Computed values

crystal & symmetry & functional & refractive index n (λ → ∞) & ε$_∞$ & real part of the complex refractive index at 589 nm & zero-frequency electronic birefringence Δn(0) & Δn at 589 nm & photon energy hν at the 1 per micron onset of direct absorption [eV] \\
\hline
Ag$_2$TcO$_2$F$_4$ & C2/m & r²SCAN shifted to the HSE06 gap & 2.38 & 5.67 & 3.22 & 1.140 & 2.563 & 2.12 \\